compound & space group & functional & result & expt. \\
\hline
cubic perovskite sodium metatantalate & - & PBE & mass density 6.638 g/cm³; mean nearest-neighbour distance 2.155 Å; lattice parameter a 3.979 Å; average nearest-neighbor distance at the 12-coordinate Na site 2.814 Å & a = 3.881 Å (perovskite); NaTaO3 (Pnma): density = 7.127 g/cm³ (single crystal) \\
Ga₂SbCl & P-6m2, #187 & rev-vdW-DF2 & mass density 4.335 g/cm³; mean nearest-neighbour distance 2.619 Å; lattice parameter a 3.657 Å; c 19.62 Å; d_avg (Ga site to first-shell neighbours) 3.119 Å & - \\
Hf₂ZrGeS₈ & R3m, #160 & PBEsol & mass density 5.845 g/cm³; mean nearest-neighbour distance 2.547 Å; lattice parameter a 4.655 Å; c 35.30 Å; d_avg (S site to first-shell neighbours) 2.843 Å & - \\
TiNbN₂ & I4₁/amd, #141 & LDA & mass density 7.195 g/cm³; mean nearest-neighbour distance 2.102 Å; lattice parameter a 4.272 Å; c 8.537 Å; shortest distance between niobium and a neighbouring atom 2.136 Å & - \\
TiSSe & P-6m2 & PBE+D3(BJ) & mass density 4.495 g/cm³; mean nearest-neighbour distance 2.480 Å; lattice parameter a 3.384 Å; c 23.68 Å; average nearest-neighbor distance at the 6-coordinate Ti site 2.494 Å & - \\
InGaAlSb₃ & P6₃mc, #186 & r²SCAN & mass density 5.129 g/cm³; mean nearest-neighbour distance 2.696 Å; lattice parameter a 4.432 Å; c 21.95 Å; average nearest-neighbor distance at the 4-coordinate Sb site 2.725 Å & - \\
Au₄GaSb & R3, #146 & PBEsol & mass density 14.24 g/cm³; mean nearest-neighbour distance 2.773 Å; lattice parameter a 5.495 Å; c 13.10 Å; average nearest-neighbor distance at the 12-coordinate Sb site 3.099 Å & - \\
SrAl₂ZrO₆ & I-42m, #121 & r²SCAN & mass density 5.383 g/cm³; mean nearest-neighbour distance 1.979 Å; lattice parameter a 5.203 Å; c 7.494 Å; average nearest-neighbor distance at the 4-coordinate Zr site 2.130 Å & - \\
PbGeSi₄N₈ & Pm, #6 & PBEsol & mass density 5.060 g/cm³; mean nearest-neighbour distance 1.771 Å; lattice parameter a 7.796 Å; cell parameter along the b axis 3.025 Å; c 7.993 Å; β angle of the conventional unit cell 118.6 degrees & - \\
W₂SeO₉ & Cmmm, #65 & PBE & mass density 5.666 g/cm³; mean nearest-neighbour distance 1.865 Å; lattice parameter a 7.400 Å; cell parameter along the b axis 12.34 Å; c 3.792 Å; average nearest-neighbor distance at the 6-coordinate Se site 1.841 Å & - \\
MgIn₂GeO₆ & P-6m2, #187 & LDA & mass density 6.095 g/cm³; mean nearest-neighbour distance 1.941 Å; lattice parameter a 3.404 Å; c 11.47 Å; average nearest-neighbor distance at the 5-coordinate Mg site 1.994 Å & - \\
6R-calcium digermanide & R-3m, #166 & PBEsol & mass density 4.452 g/cm³; mean nearest-neighbour distance 2.691 Å; lattice parameter a 3.992 Å; c 30.06 Å; average nearest-neighbor distance at the 3-coordinate Ge site 2.540 Å & a = 3.949, c = 30.72 Å (C12) \\
PbSnSSe & P4/mmm, #123 & PBEsol & mass density 6.952 g/cm³; mean nearest-neighbour distance 2.962 Å; lattice parameter a 4.189 Å; c 5.947 Å; average nearest-neighbor distance at the 6-coordinate Sn site 2.966 Å & - \\
ordered Sn₁.₅Si₀.₅C & P3m1, #156 & rev-vdW-DF2 & mass density 5.928 g/cm³; mean nearest-neighbour distance 2.184 Å; lattice parameter a 3.310 Å; c 12.05 Å; d_avg (Sn site to first-shell neighbours) 2.246 Å & - \\
RuPbGeTaO₆ & F-43m, #216 & PBE & mass density 8.582 g/cm³; mean nearest-neighbour distance 2.160 Å; lattice parameter a 7.985 Å; average nearest-neighbor distance at the 6-coordinate Ru site 2.000 Å & - \\
GaB₃As₄ & P3m1, #156 & PBEsol & mass density 5.375 g/cm³; mean nearest-neighbour distance 2.114 Å; lattice parameter a 3.488 Å; c 11.79 Å; average nearest-neighbor distance at the 4-coordinate B site 2.111 Å & - \\